Relaxed structures from a DFT study of As on N's site at the threading edge (a-type) dislocation in GaN (P63mc)

They can include metastable forms and reference structures, such as a clean host or a free molecule. Learned potentials proposed many of the starting structures, and made any amorphous part.

The host after the guest has left (340 Ga and 340 N atoms), relaxed in r2SCAN with forces of up to 0.11 eV/Å left:
680
Lattice="27.1075 0 -0.0001 1.6682 27.6389 -0.0003 0 0 10.3674" pbc="T T T"
Ga 26.223 0.367 0.004
Ga 12.662 0.528 -0.001
Ga 2.524 0.555 0.004
Ga 5.917 0.708 0.002
Ga 9.275 0.701 0
Ga 0.724 3.103 0
Ga 4.143 3.303 0
Ga 7.605 3.472 0
Ga 27.199 14.198 -0.001
Ga 25.641 16.914 0.002
Ga 1.511 17.173 0.002
Ga 4.552 17.341 0.001
Ga 7.634 17.407 -0.001
Ga 24.016 19.626 0.007
Ga 26.971 19.885 0.009
Ga 2.937 20.056 0.007
Ga 6.06 20.152 0.003
Ga 9.196 20.168 0
Ga 24.95 22.49 0.011
Ga 28.24 22.709 0.01
Ga 4.378 22.847 0.004
Ga 7.613 22.912 0.001
Ga 26.299 25.265 0.01
Ga 2.591 25.459 0.006
Ga 5.94 25.598 0.002
Ga 9.25 25.639 0
N 18.034 8.444 1.944
N 21.157 8.386 1.945
N 24.289 8.42 1.946
N 27.397 8.547 1.946
N 14.945 8.585 1.943
N 3.326 8.763 1.938
N 11.928 8.797 1.933
N 6.151 9.166 1.889
N 9.111 9.189 1.885
N 19.64 11.202 1.935
N 22.7 11.181 1.936
N 16.611 11.343 1.937
N 25.745 11.286 1.939
N 1.641 11.49 1.938
N 13.618 11.545 1.935
N 4.577 11.794 1.923
N 10.686 11.824 1.92
N 7.629 11.929 1.916
N 21.176 13.951 1.919
N 24.19 14.025 1.931
N 18.18 14.098 1.928
N 27.18 14.226 1.938
N 15.198 14.306 1.933
N 3.044 14.482 1.935
N 12.222 14.526 1.931
N 6.089 14.636 1.932
N 9.175 14.649 1.93
N 22.657 16.74 1.911
N 19.728 16.825 1.91
N 25.62 16.946 1.933
N 16.771 17.059 1.924
N 1.493 17.197 1.941
N 13.775 17.257 1.934
N 4.542 17.356 1.941
N 7.633 17.418 1.939
N 10.724 17.383 1.937
N 23.907 19.628 1.931
N 18.517 19.768 1.913
N 26.929 19.892 1.948
N 15.442 19.973 1.939
N 2.921 20.06 1.949
N 12.333 20.109 1.943
N 6.055 20.154 1.948
N 9.2 20.17 1.946
N 17.292 22.612 1.935
N 14.062 22.785 1.949
N 19.451 0.127 1.972
N 22.803 0.148 1.969
N 16.069 0.275 1.964
N 26.22 0.33 1.968
N 2.522 0.52 1.967
N 12.666 0.495 1.964
N 5.917 0.685 1.971
N 9.276 0.679 1.97
N 17.824 2.909 1.962
N 21.13 2.863 1.962
N 24.45 2.917 1.963
N 0.723 3.071 1.964
N 14.472 3.056 1.962
N 4.142 3.268 1.968
N 11.064 3.269 1.967
N 7.605 3.461 1.982
N 19.519 5.623 1.955
N 22.767 5.618 1.956
N 16.261 5.708 1.957
N 26.041 5.694 1.958
N 2.263 5.856 1.963
N 12.953 5.872 1.96
N 5.684 6.127 1.974
N 9.539 6.151 1.971
N 24.932 22.481 1.971
N 28.225 22.692 1.962
N 4.373 22.834 1.957
N 7.611 22.902 1.955
N 10.838 22.885 1.953
N 22.794 24.977 1.974
N 19.334 25.109 1.954
N 26.296 25.229 1.974
N 2.589 25.427 1.965
N 15.91 25.372 1.96
N 5.938 25.575 1.963
N 9.25 25.621 1.962
N 12.56 25.55 1.96
N 20.629 22.179 2.057
Ga 22.457 18.564 2.531
Ga 19.958 18.664 2.527
Ga 19.468 1.995 2.592
Ga 22.797 2.011 2.592
Ga 16.117 2.129 2.59
Ga 26.174 2.166 2.595
Ga 12.723 2.337 2.594
Ga 2.472 2.356 2.597
Ga 5.902 2.541 2.599
Ga 9.304 2.538 2.598
Ga 21.141 4.713 2.59
Ga 17.871 4.76 2.589
Ga 24.419 4.763 2.591
Ga 0.636 4.904 2.593
Ga 14.567 4.899 2.589
Ga 4.029 5.101 2.598
Ga 11.183 5.108 2.594
Ga 7.601 5.324 2.635
Ga 19.577 7.468 2.59
Ga 22.733 7.462 2.59
Ga 25.886 7.535 2.592
Ga 16.44 7.551 2.59
Ga 1.897 7.679 2.594
Ga 13.345 7.699 2.59
Ga 4.923 7.889 2.594
Ga 10.336 7.909 2.591
Ga 21.164 10.224 2.588
Ga 18.085 10.284 2.588
Ga 24.252 10.257 2.59
Ga 15.048 10.43 2.587
Ga 27.311 10.387 2.591
Ga 3.213 10.601 2.588
Ga 12.053 10.638 2.584
Ga 6.134 10.958 2.587
Ga 9.135 10.976 2.585
Ga 19.642 13.03 2.582
Ga 22.701 13.006 2.584
Ga 25.74 13.12 2.588
Ga 16.629 13.183 2.582
Ga 1.634 13.33 2.588
Ga 13.642 13.389 2.583
Ga 4.604 13.606 2.59
Ga 10.668 13.634 2.587
Ga 7.635 13.726 2.588
Ga 21.173 15.757 2.57
Ga 24.193 15.847 2.583
Ga 18.185 15.931 2.574
Ga 15.213 16.147 2.581
Ga 27.182 16.062 2.59
Ga 3.06 16.309 2.592
Ga 12.216 16.352 2.586
Ga 6.101 16.452 2.591
Ga 9.17 16.465 2.589
Ga 25.505 18.766 2.589
Ga 16.903 18.883 2.575
Ga 1.422 19.028 2.594
Ga 13.844 19.088 2.583
Ga 4.512 19.182 2.592
Ga 7.631 19.243 2.59
Ga 10.749 19.21 2.588
Ga 18.751 21.553 2.607
Ga 26.663 21.706 2.599
Ga 15.616 21.801 2.58
Ga 2.787 21.886 2.593
Ga 12.421 21.939 2.586
Ga 6.009 21.984 2.591
Ga 9.219 22.002 2.589
Ga 21.026 24.342 2.609
Ga 24.652 24.281 2.613
Ga 17.53 24.422 2.591
Ga 28.056 24.511 2.598
Ga 14.185 24.616 2.586
Ga 4.299 24.664 2.593
Ga 7.603 24.737 2.591
Ga 10.886 24.721 2.589
Ga 22.806 26.889 2.594
Ga 19.386 26.996 2.585
Ga 26.227 27.062 2.598
Ga 15.981 27.207 2.591
Ga 2.529 27.257 2.596
Ga 5.918 27.416 2.594
Ga 12.601 27.393 2.591
Ga 9.261 27.467 2.593
Ga 7.637 8.449 2.716
Ga 23.512 21.356 2.731
N 21.46 21.549 2.816
N 21.142 4.725 4.549
N 17.873 4.772 4.548
N 24.418 4.78 4.549
N 14.572 4.918 4.549
N 16.449 7.544 4.535
N 19.58 7.465 4.537
N 22.732 7.461 4.538
N 25.88 7.532 4.537
N 1.881 7.67 4.532
N 13.366 7.685 4.53
N 4.892 7.863 4.522
N 10.374 7.881 4.519
N 7.641 8.154 4.508
N 21.163 10.212 4.53
N 24.256 10.244 4.532
N 18.081 10.268 4.529
N 15.042 10.408 4.529
N 27.321 10.366 4.532
N 3.226 10.579 4.528
N 12.046 10.616 4.524
N 6.151 10.913 4.504
N 9.122 10.933 4.502
N 19.634 13.011 4.52
N 22.706 12.989 4.522
N 25.762 13.09 4.526
N 16.611 13.156 4.523
N 1.659 13.302 4.529
N 13.625 13.364 4.526
N 4.625 13.579 4.521
N 10.654 13.609 4.519
N 7.638 13.704 4.516
N 21.172 15.741 4.502
N 24.23 15.8 4.514
N 18.158 15.894 4.509
N 27.215 16.026 4.528
N 15.195 16.123 4.524
N 3.083 16.285 4.531
N 12.202 16.331 4.526
N 6.111 16.436 4.528
N 9.167 16.45 4.527
N 22.674 18.475 4.461
N 19.762 18.606 4.472
N 25.605 18.724 4.516
N 16.846 18.878 4.514
N 1.462 19.01 4.537
N 13.822 19.075 4.528
N 4.528 19.173 4.537
N 7.634 19.237 4.536
N 10.742 19.201 4.534
N 18.832 21.583 4.533
N 15.635 21.805 4.539
N 2.801 21.893 4.55
N 12.427 21.942 4.543
N 6.015 21.99 4.547
N 9.223 22.006 4.544
N 20.998 24.21 4.538
N 14.189 24.635 4.55
N 19.469 2.014 4.557
N 22.798 2.031 4.557
N 16.115 2.157 4.553
N 26.175 2.2 4.556
N 2.473 2.39 4.56
N 12.723 2.368 4.557
N 5.904 2.565 4.568
N 9.303 2.559 4.567
N 0.631 4.928 4.551
N 4.026 5.128 4.56
N 11.188 5.132 4.558
N 7.605 5.334 4.593
N 23.602 21.352 4.614
N 26.703 21.716 4.555
N 24.638 24.334 4.575
N 17.546 24.458 4.553
N 28.054 24.545 4.562
N 4.3 24.688 4.556
N 10.888 24.736 4.551
N 7.605 24.754 4.553
N 22.796 26.889 4.568
N 19.389 27.021 4.553
N 26.227 27.103 4.562
N 15.983 27.242 4.555
N 2.53 27.294 4.559
N 5.92 27.443 4.56
N 12.6 27.418 4.557
N 9.262 27.488 4.559
Ga 19.45 0.161 5.184
Ga 22.811 0.181 5.189
Ga 16.059 0.321 5.186
Ga 26.225 0.368 5.189
Ga 12.66 0.529 5.184
Ga 2.525 0.555 5.187
Ga 5.918 0.708 5.186
Ga 9.275 0.701 5.184
Ga 17.823 2.935 5.181
Ga 21.133 2.886 5.182
Ga 24.454 2.945 5.183
Ga 0.724 3.104 5.184
Ga 14.469 3.089 5.18
Ga 4.143 3.303 5.184
Ga 11.062 3.304 5.181
Ga 7.605 3.472 5.184
Ga 19.522 5.633 5.178
Ga 22.767 5.629 5.179
Ga 16.265 5.718 5.176
Ga 26.038 5.708 5.178
Ga 2.257 5.871 5.175
Ga 12.958 5.885 5.17
Ga 5.686 6.154 5.171
Ga 9.534 6.181 5.168
Ga 18.036 8.436 5.179
Ga 21.158 8.383 5.179
Ga 24.288 8.415 5.18
Ga 27.395 8.534 5.182
Ga 14.95 8.57 5.178
Ga 3.32 8.743 5.181
Ga 11.938 8.775 5.177
Ga 6.186 9.111 5.16
Ga 9.083 9.133 5.157
Ga 19.636 11.19 5.178
Ga 22.702 11.169 5.179
Ga 16.602 11.322 5.177
Ga 25.756 11.265 5.181
Ga 1.655 11.466 5.18
Ga 13.61 11.521 5.176
Ga 4.599 11.765 5.175
Ga 10.668 11.795 5.173
Ga 7.631 11.904 5.172
Ga 21.175 13.939 5.175
Ga 24.208 13.991 5.179
Ga 18.164 14.069 5.173
Ga 27.202 14.196 5.18
Ga 15.183 14.28 5.174
Ga 3.066 14.458 5.181
Ga 12.206 14.502 5.177
Ga 6.099 14.619 5.179
Ga 9.169 14.632 5.178
Ga 22.689 16.691 5.166
Ga 19.708 16.781 5.161
Ga 25.65 16.914 5.18
Ga 16.756 17.036 5.174
Ga 1.514 17.174 5.184
Ga 13.761 17.236 5.178
Ga 4.554 17.342 5.184
Ga 7.635 17.407 5.182
Ga 10.717 17.37 5.181
Ga 24.04 19.614 5.164
Ga 18.421 19.763 5.178
Ga 26.975 19.883 5.185
Ga 15.406 19.965 5.176
Ga 2.94 20.056 5.186
Ga 12.322 20.102 5.18
Ga 6.061 20.152 5.185
Ga 9.198 20.167 5.182
Ga 20.525 22.413 5.186
Ga 24.968 22.487 5.188
Ga 17.302 22.628 5.196
Ga 28.242 22.708 5.184
Ga 4.38 22.848 5.186
Ga 14.069 22.793 5.181
Ga 7.614 22.912 5.184
Ga 10.841 22.893 5.182
Ga 22.827 25.009 5.208
Ga 19.301 25.187 5.21
Ga 26.302 25.268 5.197
Ga 15.902 25.404 5.185
Ga 2.592 25.46 5.19
Ga 5.94 25.598 5.186
Ga 9.251 25.639 5.184
Ga 12.558 25.57 5.183
Ga 21.268 19.324 5.33
N 20.496 22.43 7.046
N 12.662 0.5 7.148
N 17.825 2.914 7.146
N 21.131 2.867 7.146
N 24.449 2.917 7.148
N 0.723 3.071 7.148
N 14.468 3.064 7.146
N 19.52 5.624 7.139
N 22.767 5.618 7.14
N 16.261 5.709 7.14
N 26.04 5.693 7.142
N 2.263 5.855 7.146
N 12.951 5.875 7.144
N 18.034 8.444 7.128
N 21.157 8.386 7.129
N 24.289 8.418 7.13
N 27.399 8.543 7.129
N 14.944 8.584 7.127
N 3.328 8.76 7.121
N 11.928 8.797 7.117
N 6.152 9.165 7.073
N 9.111 9.188 7.069
N 19.64 11.202 7.118
N 22.7 11.179 7.12
N 16.609 11.339 7.12
N 25.748 11.278 7.122
N 1.645 11.484 7.121
N 13.618 11.544 7.118
N 4.578 11.792 7.106
N 10.685 11.823 7.103
N 7.629 11.928 7.1
N 21.177 13.954 7.106
N 24.201 14.004 7.113
N 18.172 14.087 7.11
N 27.188 14.211 7.12
N 15.195 14.303 7.117
N 3.048 14.479 7.119
N 12.22 14.524 7.115
N 6.091 14.634 7.115
N 9.174 14.648 7.114
N 22.688 16.705 7.09
N 19.709 16.804 7.088
N 25.648 16.917 7.116
N 16.759 17.061 7.114
N 1.507 17.192 7.125
N 13.766 17.257 7.118
N 4.549 17.355 7.124
N 7.634 17.417 7.123
N 10.721 17.383 7.121
N 21.26 19.543 7.136
N 24.079 19.558 7.086
N 18.389 19.798 7.101
N 26.997 19.897 7.13
N 15.386 19.982 7.116
N 2.95 20.065 7.13
N 12.314 20.111 7.125
N 6.064 20.156 7.13
N 9.196 20.172 7.128
N 25.026 22.509 7.139
N 17.289 22.615 7.134
N 28.261 22.705 7.139
N 4.385 22.839 7.14
N 14.06 22.788 7.134
N 7.615 22.904 7.138
N 10.838 22.887 7.136
N 2.594 25.432 7.149
N 15.901 25.38 7.144
N 5.94 25.578 7.147
N 9.25 25.623 7.146
N 12.557 25.553 7.144
N 19.45 0.137 7.153
N 22.798 0.146 7.158
N 16.061 0.296 7.151
N 26.221 0.332 7.152
N 2.523 0.522 7.15
N 5.917 0.686 7.154
N 9.275 0.681 7.153
N 4.143 3.268 7.152
N 11.062 3.271 7.151
N 7.605 3.462 7.165
N 5.685 6.126 7.157
N 9.538 6.151 7.155
N 22.796 24.964 7.176
N 19.302 25.176 7.167
N 26.302 25.234 7.159
Ga 19.759 18.629 7.75
Ga 18.89 21.598 7.72
Ga 19.471 1.996 7.774
Ga 22.794 2.006 7.776
Ga 16.113 2.137 7.775
Ga 26.174 2.167 7.779
Ga 12.722 2.34 7.777
Ga 2.472 2.357 7.781
Ga 5.902 2.542 7.783
Ga 9.303 2.539 7.782
Ga 21.141 4.714 7.774
Ga 17.871 4.761 7.773
Ga 24.418 4.763 7.775
Ga 0.636 4.904 7.776
Ga 14.565 4.903 7.773
Ga 4.03 5.101 7.782
Ga 11.182 5.109 7.778
Ga 7.601 5.324 7.818
Ga 19.578 7.468 7.773
Ga 22.733 7.462 7.774
Ga 25.886 7.533 7.776
Ga 16.44 7.551 7.773
Ga 1.898 7.677 7.778
Ga 13.344 7.699 7.774
Ga 4.924 7.887 7.778
Ga 10.336 7.91 7.774
Ga 21.164 10.223 7.772
Ga 18.085 10.283 7.771
Ga 24.252 10.255 7.774
Ga 15.047 10.428 7.771
Ga 27.314 10.382 7.776
Ga 3.216 10.598 7.773
Ga 12.053 10.637 7.768
Ga 6.135 10.956 7.771
Ga 9.135 10.975 7.769
Ga 19.642 13.031 7.766
Ga 22.701 13.005 7.768
Ga 25.749 13.107 7.774
Ga 16.624 13.178 7.767
Ga 1.642 13.322 7.773
Ga 13.639 13.387 7.767
Ga 4.608 13.603 7.774
Ga 10.667 13.632 7.771
Ga 7.636 13.725 7.772
Ga 21.173 15.768 7.755
Ga 24.216 15.817 7.771
Ga 18.172 15.916 7.761
Ga 27.205 16.04 7.775
Ga 15.205 16.145 7.765
Ga 3.071 16.304 7.776
Ga 12.211 16.349 7.77
Ga 6.105 16.45 7.775
Ga 9.17 16.464 7.773
Ga 22.66 18.497 7.771
Ga 25.627 18.724 7.788
Ga 16.835 18.903 7.764
Ga 1.47 19.024 7.78
Ga 13.816 19.089 7.769
Ga 4.529 19.181 7.777
Ga 7.633 19.243 7.774
Ga 10.74 19.21 7.772
Ga 26.738 21.71 7.79
Ga 15.627 21.804 7.761
Ga 2.809 21.888 7.778
Ga 12.421 21.941 7.768
Ga 6.016 21.985 7.775
Ga 9.221 22.003 7.772
Ga 20.975 24.112 7.762
Ga 24.644 24.292 7.795
Ga 17.538 24.431 7.764
Ga 28.062 24.519 7.781
Ga 14.185 24.618 7.769
Ga 4.302 24.668 7.777
Ga 7.604 24.739 7.775
Ga 10.885 24.722 7.772
Ga 22.786 26.86 7.775
Ga 19.386 27.004 7.779
Ga 26.225 27.065 7.781
Ga 15.982 27.213 7.773
Ga 2.53 27.261 7.78
Ga 5.919 27.418 7.778
Ga 12.6 27.395 7.775
Ga 9.261 27.468 7.777
Ga 7.638 8.448 7.899
Ga 23.811 21.244 7.856
N 19.468 2.006 9.742
N 22.796 2.025 9.742
N 16.119 2.147 9.74
N 26.174 2.199 9.74
N 2.472 2.39 9.743
N 12.724 2.367 9.742
N 21.141 4.723 9.733
N 17.874 4.77 9.732
N 24.417 4.778 9.733
N 0.63 4.928 9.735
N 14.574 4.914 9.733
N 4.025 5.128 9.744
N 11.189 5.131 9.742
N 16.449 7.543 9.719
N 19.58 7.464 9.721
N 22.732 7.46 9.722
N 25.879 7.532 9.721
N 1.88 7.67 9.717
N 13.366 7.684 9.714
N 4.891 7.864 9.706
N 10.374 7.881 9.703
N 7.641 8.154 9.693
N 21.164 10.212 9.714
N 24.256 10.244 9.716
N 18.081 10.268 9.713
N 15.042 10.407 9.713
N 27.319 10.368 9.716
N 3.225 10.58 9.712
N 12.046 10.616 9.708
N 6.151 10.913 9.688
N 9.122 10.933 9.686
N 19.634 13.011 9.703
N 22.706 12.99 9.706
N 25.757 13.095 9.713
N 16.612 13.156 9.708
N 1.657 13.303 9.714
N 13.625 13.363 9.71
N 4.624 13.579 9.706
N 10.653 13.609 9.703
N 7.637 13.704 9.7
N 21.17 15.743 9.684
N 24.213 15.814 9.703
N 18.165 15.896 9.697
N 27.209 16.028 9.714
N 15.195 16.122 9.708
N 3.08 16.286 9.715
N 12.201 16.33 9.711
N 6.11 16.436 9.712
N 9.166 16.449 9.711
N 22.643 18.499 9.694
N 19.754 18.595 9.677
N 25.592 18.732 9.722
N 16.835 18.878 9.709
N 1.459 19.01 9.724
N 13.817 19.075 9.717
N 4.527 19.173 9.723
N 7.633 19.237 9.721
N 10.74 19.201 9.719
N 23.614 21.354 9.683
N 18.815 21.601 9.703
N 26.701 21.719 9.746
N 15.62 21.804 9.724
N 2.8 21.893 9.735
N 12.422 21.943 9.726
N 6.014 21.99 9.731
N 9.221 22.006 9.728
N 17.541 24.458 9.735
N 28.054 24.544 9.746
N 14.189 24.637 9.735
N 4.3 24.688 9.74
N 10.887 24.737 9.735
N 7.604 24.754 9.737
N 26.225 27.101 9.745
N 15.984 27.24 9.739
N 2.53 27.294 9.743
N 5.92 27.443 9.744
N 12.6 27.418 9.741
N 9.262 27.489 9.743
N 5.904 2.565 9.752
N 9.303 2.56 9.751
N 7.605 5.334 9.777
N 21.013 24.068 9.766
N 24.634 24.33 9.76
N 22.786 26.871 9.752
N 19.402 26.989 9.752
Ga 21.246 19.668 10.232
Ga 6.186 9.111 10.344
Ga 9.083 9.133 10.341
Ga 19.721 16.801 10.348
Ga 18.422 19.778 10.331
Ga 20.683 22.138 10.29
Ga 17.304 22.621 10.333
Ga 19.333 25.115 10.339
Ga 19.451 0.149 10.365
Ga 22.804 0.171 10.364
Ga 16.068 0.302 10.363
Ga 17.824 2.93 10.364
Ga 21.131 2.882 10.365
Ga 24.452 2.942 10.365
Ga 14.472 3.083 10.363
Ga 11.063 3.303 10.364
Ga 19.521 5.632 10.362
Ga 22.767 5.628 10.363
Ga 16.266 5.717 10.359
Ga 26.037 5.707 10.362
Ga 2.256 5.871 10.359
Ga 12.959 5.883 10.354
Ga 5.686 6.154 10.355
Ga 9.535 6.181 10.351
Ga 18.036 8.436 10.362
Ga 21.158 8.383 10.363
Ga 24.288 8.415 10.364
Ga 27.394 8.535 10.366
Ga 14.951 8.569 10.362
Ga 3.32 8.743 10.365
Ga 11.938 8.774 10.361
Ga 19.636 11.191 10.361
Ga 22.702 11.17 10.363
Ga 16.603 11.322 10.361
Ga 25.753 11.268 10.366
Ga 1.653 11.467 10.364
Ga 13.61 11.521 10.359
Ga 4.599 11.765 10.359
Ga 10.668 11.795 10.357
Ga 7.631 11.904 10.356
Ga 21.175 13.943 10.354
Ga 24.202 14.002 10.364
Ga 18.167 14.073 10.357
Ga 15.184 14.28 10.358
Ga 3.065 14.458 10.365
Ga 12.206 14.502 10.361
Ga 6.099 14.619 10.364
Ga 9.169 14.632 10.362
Ga 22.664 16.717 10.36
Ga 16.76 17.035 10.351
Ga 13.762 17.235 10.361
Ga 10.716 17.369 10.365
Ga 15.402 19.968 10.362
Ga 12.319 20.103 10.365
Ga 14.064 22.794 10.359
Ga 10.839 22.893 10.365
Ga 22.803 24.976 10.353
Ga 15.907 25.402 10.363
Ga 12.559 25.571 10.365
